Calculated properties

HSE06 hybrid DFT run on Co7Hf4Si6 in #229, substitutional Au on the Co site (Au(Co)) (6-fold site), 1-in-14 replacement finished: density of states within about 0.4 eV of the Fermi level = 0.387 states/eV per atom
r2SCAN meta-GGA run on CoCr3Nb2 in #166 finished: density of states within about 0.4 eV of the Fermi level = 1.305 states/eV per atom
r2SCAN meta-GGA run on Zn4NbTi in #216, substitutional Ag on the Zn site (Ag(Zn)), 1-in-16 replacement finished: density of states within about 0.4 eV of the Fermi level = 0.962 states/eV per atom
mBEEF run on Ga4Co2Zr3 in #174, substitutional Mn on the Co site (Mn(Co)) (next to 3 Ga and 6 Zr), 1-in-6 replacement finished: density of states within about 0.4 eV of the Fermi level = 0.439 states/eV per atom